Compound & Space group & System & Method & Remark & Result \\
\hline
NH$_2$NH* → NH$_2$* + NH* on Rh(100) & - & - & harmonic transition-state theory on RPBE//rev-vdW-DF2 & - & log10 of the rate constant of the forward reaction in s⁻¹ at 200 °C 9.0; log10 of the rate constant of the forward reaction in s⁻¹ at 300 °C 9.8; log10 of the rate constant of the forward reaction in s⁻¹ at 400 °C 10.4; log₁₀(k_−1/s⁻¹), reverse step, per site with θ = 1 for each reacting adsorbate, T = 300 °C -4.8 \\
aqueous cleavage of the Si-O bond of SiH-O at a corner of the cage Si4O6, whose other corners bear H (a cluster model of hydrogen silsesquioxane) by water (helped by H3PO4) & - & plus 3 explicit H2O, etchant conc. 1 M, proceeding associatively & ωB97M-V/SMD//B3LYP-D4 & this method missed its lab check & second-intermediate free energy referenced to the free reactants (adduct, 25 °C) 39.8 kJ mol⁻¹ \\
RuO2 & P42/mnm & He trapped at a vacancy of Ru, He next to 6 O, including the vacancy's formation, He taken from He gas, removed Ru referred to the pure element & RPBE on rescaled r2SCAN geometries & not checked against measurements; run without spin, though r2SCAN would give the crystal moments & solution energy without ZPE correction 3.10 eV; ΔE$_{sol}$ (with r2SCAN ZPE correction) 3.18 eV \\
interstitial H near the interface of amorphous SiO2 on β-Ga2O3(-201) & - & 1.5 Å into the amorphous SiO2 from interface 2, bonded to 1 O at charge +1, bonded to 1 Ga at charge -1 & HSE & one site in one model; the H stays a proton, with its electrons on the stack's own atoms; this method missed its lab check & effective U for charge state 0 -1.67 eV \\